Simulation summary

We ran PBEsol on Hg3 S1 Te2 [P1] (remark: doubtful: a label or description may not fit the structure that was computed) and found that its total energy with respect to the C2 configuration with 38% unlike-atom pairs is 0.252 meV per atom.